Calculated properties

compound & space group & system & functional & remark & surface energy per unit area [J/m2] & experiment \\
\hline
NiAs-type TiSe & - & (10$\bar{1}$0) surface & PBE & - & 0.83 & - \\
Cd$_2$HgCl$_6$ & R$\bar{3}$m, No. 166 & (0001) surface, same facet, different termination & r2SCAN+rVV10 & perhaps lowered by a distortion & 0.10 & - \\
Pd$_4$SrNa & Cmmm, No. 65 & (010) surface & LDA & - & 0.90 & - \\
TiLi$_2$Cl$_6$ & P$\bar{3}$1m, No. 162 & (2$\bar{1}$$\bar{1}$2) surface & r2SCAN+rVV10 & - & 0.25 & - \\
AcCsTe$_2$ & Fm$\bar{3}$m, No. 225 & (211) surface & r2SCAN+rVV10 & - & 0.35 & - \\
delta-InNi & Pm$\bar{3}$m, No. 221 & (110) surface, NSP calculation & r2SCAN+rVV10 & - & 1.27 & - \\
CdCu$_2$I$_4$ & C2/m, No. 12 & (20$\bar{1}$) surface & optB86b-vdW & - & 0.23 & - \\
CsIr2Si2 & I4/mmm & (001) surface & r²SCAN & - & 0.35 & - \\
Pd$_2$LuCa & Fm$\bar{3}$m, No. 225 & (211) surface & r²SCAN & - & 1.08 & - \\
Zr$_6$Na$_2$N$_7$ & P$\bar{3}$m1, No. 164 & (0001) surface & r2SCAN+rVV10 & - & 0.53 & - \\
Cu$_8$ScBa & R$\bar{3}$m, No. 166 & (0001) surface & r²SCAN & - & 0.67 & - \\
Pt$_3$NaP & P4/nmm, No. 129 & (212) surface & r²SCAN & - & 1.32 & - \\
Ga3Al5 & Im-3m & (100) surface & r2SCAN+rVV10 & - & 0.94 & - \\
Pd$_2$RbP$_2$ & I4/mmm, No. 139 & (001) surface, same facet, different termination & PBE & - & 0.46 & - \\
K2BeO2 & P21/c & (001) surface & r²SCAN & - & 0.35 & - \\
tetragonal Rb4LiSiO4(100) slab & I-4 & - & PBE & - & 0.05 & - \\
PbHf$_3$B & Pm$\bar{3}$m, No. 221 & (110) surface & r2SCAN+rVV10 & - & 2.24 & - \\
Cs3B2C6 & R-3m & (0001) surface & r2SCAN+rVV10 & - & 0.09 & - \\
PdLaGe & Pnma, No. 62 & (301) surface & r²SCAN & - & 0.90 & - \\
NiCaSiH & Pnma, No. 62 & (102) surface, NSP calculation & r2SCAN+rVV10 & - & 1.20 & - \\
PdAcGe & P$\bar{6}$m2, No. 187 & (11$\bar{2}$0) surface & r²SCAN & - & 1.11 & - \\
BaPt & P-6m2 & (20-21) surface & PBE & may be polar & 0.31 & - \\
Al$_{12}$Mo & Im$\bar{3}$, No. 204 & (211) surface & r²SCAN & - & 1.29 & - \\
Th$_3$CN$_2$ & P$\bar{3}$m1, No. 164 & (01$\bar{1}$2) surface & PBE & - & 0.99 & - \\
Zr$_2$Hf & P$\bar{6}$m2, No. 187 & (30$\bar{3}$1) surface & r²SCAN & - & 1.97 & - \\
NiAcGe$_2$ & I4$_1$/amd, No. 141 & (114) surface, NSP calculation & r²SCAN & - & 1.05 & - \\
Hf$_2$S & P$\bar{3}$m1, No. 164 & (01$\bar{1}$1) surface & r²SCAN & - & 1.43 & - \\
matlockite-type BaIF & - & (001) surface & r2SCAN+rVV10 & - & 0.19 & - \\
PaTh$_2$KAs$_4$ & R$\bar{3}$m, No. 166 & (0001) surface & r²SCAN & - & 0.50 & - \\
Ni$_2$HfSi$_2$ & I4/mmm, No. 139 & (103) surface, NSP calculation & r²SCAN & - & 1.79 & - \\
gamma-Ga & - & (131) surface & r²SCAN & - & 0.59 & Ga (Cmce): mean surface energy 0.77 J/m² (293 K) \\
SnPbPd$_2$Cs & I4mm, No. 107 & (001) surface, same facet, different termination & PBE & perhaps lowered by a distortion & 0.27 & - \\